CoCu2 in P2/m
functional: HSE06
mean density of states in a window of roughly ±0.2 eV centred on EF: 0.219 states/eV per atom
spin polarisation near the Fermi level: -7.23 %
largest on-site spin moment: 2.216 μ_B

Mg2Cd3ZnTe6 in Cm, Li_Mg (site 1 of 2), 25% Li-doped
functional: r²SCAN
calculated energy gap between occupied and unoccupied states: 0.000 eV

Mg4Sb2N in I4/mmm
functional: vdW-DF3-opt2
mean density of states in a window of roughly ±0.4 eV centred on EF: 0.393 states/eV per atom

Pd3Te2 (100) surface in Cmcm, slab thickness = 5.8 Å
functional: HSE06
mean density of states in a window of roughly ±0.2 eV centred on EF: 0.315 states/eV per atom